DFT results

[r2SCAN+rVV10] trigonal Zr₃Se₅ [P3m1]: formation energy = -1.59 eV per atom
[PBEsol] CsRbTe [P-62m]: formation energy = -1.01 eV per atom